2H-phase MoTe2 (P63/mmc) with 4.17% Sn-for-Mo substitution (dopant concentration 5.4×10²⁰ cm⁻³), ordered uncharged dopants in a bulk layered crystal, r2SCAN+rVV10-optimized lattice of the undoped material, spin-orbit effects ignored / TASK on r2SCAN+rVV10 geometries (remark: not checked against measurements) / shift of the conduction band edge on doping (aligned at the host's cores) 0.025 eV / spectral weight kept by the conduction band edge 65 % / share of the conduction band edge on Sn 0.9 % / spin splitting of the conduction band edge (minority minus majority) 0.109 eV
Mg-substituted BP (F-43m, B-site dopant fraction 3.12%, dopant concentration 1.3×10²¹ cm⁻³), neutral dopants in a periodic supercell, undoped r2SCAN lattice parameters, without SOC / LAK on r2SCAN geometries (remark: not checked against measurements; its carriers are neither clearly free nor bound) / shift of the conduction band edge on doping (aligned at the host's cores) 0.086 eV / spectral weight kept by the conduction band edge 93 % / share of the conduction band edge on Mg 0.7 %